Calculated properties

1. ordered AlTe₀.₅Se₀.₅ [R3m, No. 160]: r²SCAN+rVV10 m_h* (harmonic average over directions) 0.362 m_0
2. GeHfO₄ [P6̄m2, No. 187]: PBEsol (remark: doubtful) m_h* (harmonic average over directions) 2.721 m_0